First-principles data

Compound  Space group  Method  Remark  Electron band mass [m_e]
tetragonal ordered Rb$_{0.5}$K$_{0.5}$AuC$_2$  P$\bar{4}$m2  TPSS  -  0.36
monoclinic Ac$_2$NTeI  C2/m  DFT-r2SCAN  -  0.38
rhombohedral BaSr$_8$As$_6$  R$\bar{3}$  DFT (LDA)  -  0.43
trigonal In$_2$Al$_4$P$_5$As  P3m1  DFT-r2SCAN  -  0.36
monoclinic ordered CuScSe$_{0.5}$S$_{0.5}$Te  C2  HISS  -  0.46
tetragonal Ga$_2$SSe$_2$  I4$_1$md  r2SCAN+rVV10  doubtful  0.24
La3YAg4Te8  P1  HISS  -  0.55
Cs4GaBr5  I4  DFT-r2SCAN  doubtful  0.86
orthorhombic BeHg$_3$S$_2$Se$_2$  Fmm2  DFT-r2SCAN  -  0.07
Mg3Hg2Te5  R3m  DFT-HSE06  -  0.10
TiGe3C4  P3m1  DFT-r2SCAN  -  0.64
orthorhombic Ba$_2$MgS$_3$  Immm  SOGGA11  -  0.45
cubic LiAg$_3$TiS$_4$  P$\bar{4}$3m  PBEsol+U  -  0.88
Mg2Sn3S3Se2  R-3m  DFT-r2SCAN  doubtful: the gap is so narrow that the bands may be inverted  0.32
rhombohedral In$_2$PbI$_6$  R3  r2SCAN+rVV10  -  0.86
rhombohedral AgZnSH  R$\bar{3}$m  optB88-vdW  doubtful  0.69